| Crystal | Symmetry | System | Theory | Remark | Result |
|---|---|---|---|---|---|
| ruthenium monosilicide | #221 | vacancy-mediated cobalt diffusion, on Si's site, paired with a vacancy of Si, rich limits set by the pure elements or spontaneous vacancies, ignoring other compounds | optB86b-vdW on r²SCAN geometries | the same calculation in r2SCAN missed its lab check; a structure wasn't relaxed in its final electronic state; may not be converged with the cell's size; diffusion in real samples may be far faster | activation energy of diffusion with equilibrium vacancies (Ru-rich) 2.93 eV; activation energy of diffusion with equilibrium vacancies (Si-rich) 3.54 eV |
| Ta2AlC | #194 | vacancy-mediated zinc diffusion, on Al's site, paired with a vacancy of Al | RPBE on r²SCAN geometries | the same calculation in r2SCAN missed its lab check; diffusion in real samples may be far faster | activation energy of diffusion with equilibrium vacancies (against bulk Al) 3.40 eV |
| vanadium nitride | #187 | vacancy-mediated rhodium diffusion, on V's site, paired with a vacancy of V, rich limits set by the pure elements or spontaneous vacancies, ignoring other compounds | PBEsol on r²SCAN geometries | the same calculation in r2SCAN missed its lab check; diffusion in real samples may be far faster | activation energy of diffusion with equilibrium vacancies (V-rich) 7.17 eV; activation energy of diffusion with equilibrium vacancies (N-rich) 4.42 eV |
| titanium monosilicide | #62 | vacancy-mediated molybdenum diffusion, on Ti's site, paired with a vacancy of Ti, axes b < c < a, rich limits set by the pure elements or spontaneous vacancies, ignoring other compounds | optB86b-vdW on r²SCAN geometries | the same calculation in r2SCAN missed its lab check; diffusion in real samples may be far faster | activation energy of diffusion with equilibrium vacancies (Ti-rich) 6.75 eV; activation energy of diffusion with equilibrium vacancies (Si-rich) 5.20 eV |
| nickel disilicide | #225 | vacancy-mediated platinum diffusion, on Si's site, paired with a vacancy of Si, rich limits set by the pure elements or spontaneous vacancies, ignoring other compounds | RPBE on r²SCAN geometries | the same calculation in r2SCAN missed its lab check; a lower, disordered structure isn't counted; may not be converged with the cell's size; an upper bound; diffusion in real samples may be far faster | activation energy of diffusion with equilibrium vacancies (Ni-rich) 1.86 eV; activation energy of diffusion with equilibrium vacancies (Si-rich) 2.33 eV |
| purple plague | #225 | vacancy-mediated magnesium diffusion, on Al's site, paired with a vacancy of Al, rich limits set by the pure elements or spontaneous vacancies, ignoring other compounds | optB86b-vdW on r²SCAN geometries | the same calculation in r2SCAN missed its lab check; diffusion in real samples may be far faster | activation energy of diffusion with equilibrium vacancies (Au-rich) 1.98 eV; activation energy of diffusion with equilibrium vacancies (Al-rich) 2.64 eV |
| Mo3Al | #223 | vacancy-mediated calcium diffusion, on Mo's site, paired with a vacancy of Mo, rich limits set by the pure elements or spontaneous vacancies, ignoring other compounds | optB86b-vdW on r²SCAN geometries | the same calculation in r2SCAN missed its lab check; an upper bound; diffusion in real samples may be far faster | activation energy of diffusion with equilibrium vacancies (Mo-rich) 5.80 eV; activation energy of diffusion with equilibrium vacancies (Al-rich) 5.50 eV |